First-principles data

crystal & space group & case & functional & remark & result \\
\hline
bixbyite In2O3 & Ia-3 & Pd on In's site, charge 0, spin 1/2, on the In site with 6 O at a mean 2.18 Å, about Ci symmetry, nucleus: In with 6 O at 2.12 to 2.23 Å, 3.81 Å from the atom with the most spin, mean of 2 alike & hybrid DFT (HSE06) & the isotropic part lacks core polarization & isotropic ¹¹⁵In hyperfine coupling a 7.47 MHz; axial ¹¹⁵In hyperfine coupling b (A∥ = a + 2b) 0.40 MHz \\
AlEt3 adsorbed on fluorinated β-Ga2O3(010), with 2.9 terminal F and 8.7 bridging F per nm² & - & adsorbed without dissociation, 0.73/nm² & RPBE-D3//r²SCAN+rVV10 & not checked against measurements; partly dissociated, with a bond stretched by over 18%; counts from the monomer, though the vapour can be largely dimers; the surface is metastable, as it has a lower form; at best metastable, as a reacted form is lower in r2SCAN+rVV10; a bond of the surface opens & adsorption energy (negative if bound) -2.47 eV \\
Ta diffusion along the coincidence interface of Cu(111) with Si-terminated 3C-SiC(111) & - & 13:9 heterointerface supercell, azimuthal angle 13.9°, misfit strain of -1.4% and -1.4% accommodated in SiC & DFT (r2SCAN) & this method missed its lab check; an idealized interface & segregation energy from its most stable site in bulk Cu (negative if bound) -1.07 eV \\
bare NiSi(010), in the setting Pnma, whose b is the shortest axis & - & C atom (bonded to H, 2 C and Ru; one of 4 alike) of intact adsorbed Ru(EtCp)2, coverage 0.44 per nm² & r²SCAN ΔSCF on r²SCAN+rVV10 geometries & its lab check passed, but had no case like this; the thin slab distorts; the surface is metastable, as it has a lower form; partly dissociated, with a bond stretched by over 18% & core-level C 1s binding energy (from the Fermi level, calibrated to one measured line) 284.70 eV \\
fluorinated α-Al2O3(0001), with 10.2 F per nm² & - & top Al atom (originally bonded to 3 F and 3 O) carrying 1 OiPr (the surface has 1 F fewer), in a rebuilt form of the surface, 1.37 nm² cell & r²SCAN+rVV10 & the surface has many rebuilt forms, and lower ones may exist & Bader charge of the Al atom 2.61 e; total Bader charge of the ligands -0.81 e; outward displacement of the Al atom 0.03 Å; length of the Al atom's shortest bond to the surface 1.74 Å; number of the Al atom's remaining bonds to the surface 5 \\
W_3 cluster on the clean RuAl(110) surface & - & adsorption only, no surface reaction & RPBE & the same calculation in r2SCAN+rVV10 missed its lab check & energy of the heaped or upright form less the flat-lying form 2.12 eV \\
w-AlN & - & Pt atom occupying an Al lattice site, net spin moment: 1 μB for charge +2, 2 μB for charge +1 & DD-r²SCAN & such values missed their lab check & emission width at 0 K (electron capture at charge +2) 0.51 eV \\
crystalline InGaZnO4 (R3m) containing 4.9×10²⁰ cm⁻³ of substitutional Zr on 4% of the In positions & - & crystalline, separate Ga and Zn layers, periodic dopants (q = 0), cell fixed to the undoped r2SCAN lattice & DFT (r2SCAN) & not checked against measurements & mean linear lattice strain if the cell were freed 0.073 %; lattice strain along c if the cell were freed -0.001 %; lattice strain perpendicular to c if the cell were freed 0.110 %; linear lattice strain per dopant density 1.48 Å³; theoretical change in the band gap from the dopants' lattice strain alone -0.007 eV \\
V_O defect in the interface region of SiO2 on Ge(001) & - & 0.5 Å into the amorphous SiO2 from interface 1, total charge 0, reaction: Si-Ge + H2 → Si-H + H-Ge & RPBE & one path at one site in one model; an end point may not be fully relaxed; may include a change elsewhere in the stack; the path dips below its start; the reactants have a lower arrangement; not checked against measurements & reaction energy (final less initial state) -0.35 eV \\
amorphous TaC with one Ta atom replaced by Sb & - & sample mean, one value per site & RPBE on r²SCAN geometries & not checked against measurements; a learned potential made the glass & substitution energy (against bulk Sb and bulk Ta) 4.09 eV \\
oxidation of the Si–Si bond in the silicon cluster model SiH(SiH3)F-SiH3 by ClO⁻ in aqueous solution & - & with 3 extra water molecules treated explicitly, 1 mol L⁻¹ etchant, oxidation via a multistep mechanism & DLPNO-CCSD(T)/CBS//B3LYP-D4 plus ωB97M-V/SMD solvation & this method missed its lab check; only the oxidant's O transfer was searched, and its Cl transfer may be much faster & Gibbs energy barrier at 25 °C (largest rise from the reactants or any minimum reached first) 39.6 kJ/mol; log10 of the Eyring rate per bond in s⁻¹ (25 °C, 1 mol/L of etchant) 5.9 \\
amorphous InGaZnO_x (In/Ga/Zn molar ratio 1/3/6) & - & Ga atom (bonded to 4 O; 3.26 Å from the defect) at an O vacancy (charge +2; the missing O was bonded to 2 Ga and 1 Zn; nearest metals Ga at 1.6 Å, Ga at 2.0 Å, Zn at 2.4 Å, Ga at 3.3 Å and Zn at 3.3 Å) & LAK on r²SCAN geometries & such values missed their lab check; a learned potential made the glass; includes a lasting rearrangement of the glass; the sign means little, as η is near 1 & quadrupole coupling C_Q of ⁷¹Ga 15.7 MHz \\
Aurivillius-phase SrBi2Ta2O9 & Cmc21 & interstitial Mg & hybrid DFT (HSE06) & a further charge may be stable; a lower state may be missing; this method missed its lab check & highest stable charge 2 e; lowest stable charge 0.00 e \\
diffusion of N along the coincidence interface between Ir(111) and Ti-terminated TiN(111) & - & 16:13 heterointerface supercell, azimuthal angle 13.9°, misfit strain of 0.8% and 0.8% accommodated in TiN & RPBE & the same calculation in r2SCAN missed its lab check; an idealized interface & migration barrier of the interstitial N (along [-101]) 1.83 eV; migration barrier of the interstitial N (along [1-21]) 1.83 eV \\
Sb atom on the Ge dangling-bond site, back-bonded to two Ge and one O, near the HfO2/Ge(001) interface & - & 0.3 Å from the bottom HfO2/Ge(001) interface (interface 2), on the Ge side & hybrid DFT (HSE06) & one site in one model; not checked against measurements & passivation reaction energy (negative if exothermic) exchanging atoms with rhombohedral Sb and Ge (Fermi level at mid-gap of Ge) -0.39 eV \\
pristine Ir(111) & - & band of the skeletal bend at N bonded to two C, Ir and Ti (mixed with the skeletal bend at Ti bonded to three Ir and three N; the lower in wavenumber of 2 such; 2 modes per cell) at the reacting site after the step Ti(NMe2)4 → Ti(NMe2)3* + NMe2*, 1.0 nm² surface cell & rev-vdW-DF2 & not checked against measurements; the product may have lower forms & infrared intensity (per cell, field normal to the surface) 1.3 km/mol \\